[Ru(C2H3O2)(OH)3(H2O)2] in water, octahedral, triplet, ligand bound by 1 carboxyl O; ligand, in any protonation state: acetate; B3LYP-D4/C-PCM with no outer waters; bond length r(Ru–O) to the ligand's carboxyl group: 2.073 Å; shortest Ru–O(hydroxide) distance: 1.896 Å; maximum Ru–O bond length to a hydroxide ligand: 1.937 Å; shortest Ru–OH2 bond length: 2.114 Å; longest Ru–OH2 bond length: 2.157 Å